Simulation summary

WMoN2 (space group P-6m2, no. 187), periodic 1/1 multilayer by MS2 → electronic DOS in a window of about ±0.4 eV centered on the Fermi energy 0.558 states/eV per atom